First-principles data

We ran PBEsol ΔSCF on r2SCAN geometries on Mg at the Al position adjacent to S at the N position in wurtzite aluminum nitride (charge 0, atom: S with 3 Al at 2.19 Å and 1 Mg at 2.34 Å, part of the defect) (remark: such values missed their lab check, which had only other elements) and found that its S 2p BE shift referenced to the sulfur-on-nitrogen defect with charge +1 is -0.76 eV.